DFT results

Experiment gives CsCl (Pm-3m) an ionisation energy of 7.71 eV (photoelectric threshold). When a rocksalt CsCl(001) slab (6.9 Å thick layer) is calculated with GGA-PBEsol, the ionization energy is 5.8 eV. Measurements on SiO2 (amorphous) find an ionisation energy of 9.4 eV. When the (0001) surface of alpha-quartz SiO2 in P3221 (9.1 Å film) is calculated with r2SCAN meta-GGA, the ionization energy is 8.7 eV.